DFT results

At the r2SCAN+rVV10 level, cubic SrTiO<sub>3</sub> shows a computed bandgap of 2.27 eV. Experiment gives it a band gap of 3.2 eV (298 K).
At the r2SCAN0 level, rock-salt RbBr shows a computed bandgap of 6.48 eV. Experimentally, it has a band gap of 7.2 eV (NaCl structure).